Within EAM (force field), TiCu [P-6m2] (remark: doubtful: it relaxed to a cell whose proportions differ from the given one's by over 8%) is found to have a lowest ω_opt(Γ) (< 0 if imaginary) of 116.9 cm⁻¹.
Within PBEsol, the NiAgCu2(100) surface [I-4m2, no. 119] (slab thickness = 7.4 Å) is found to have a D(E) averaged from about 0.2 eV below to about 0.2 eV above EF of 0.639 states/eV per atom.
A Nb_W center (site 2 of 2) in WN (tungsten mononitride) [P6_3/mmc, no. 194] (1/16 substitution) was studied in PW91 (remark: doubtful: the average over energy may be far from the value at the Fermi level itself, and can even change the other way), where its D(E) averaged from about 0.4 eV below to about 0.4 eV above EF equals 0.342 states/eV per atom.
A neutral Va_Lu center in L21 LuAu2In (calculated in a cell of 32 atoms) was studied in PBEsol, where its D(E) averaged from about 0.4 eV below to about 0.4 eV above EF equals 0.396 states/eV per atom.